| formula | space group | case | method | remark | result |
|---|---|---|---|---|---|
| rocksalt yttrium arsenide | Fm-3m, No. 225 | (001) face, 14.6 Å slab | PBE | - | electronic density of states near the Fermi level (within about 0.2 eV) 0.096 states/eV per atom |
| FeB-type MnB | Pnma | (001) surface, 6.1 Å film | r2SCAN | doubtful | work function φ 4.60 eV |
| Sr2Ni2SiGe | Pmm2, No. 25 | Va_{Ni}^0 (next to 1 Ge and 2 Si), relative to the pure elements, supercell of 24 atoms | PBE | doubtful: it includes the strain energy of another functional's geometry | E_f 1.10 eV |
| NbMoB4 | P6/mmm, No. 191 | (11-20) face, 7.7 Å slab | SevenNet-l3i5 (machine-learned potential) | - | specific surface energy 1.68 J/m^2 |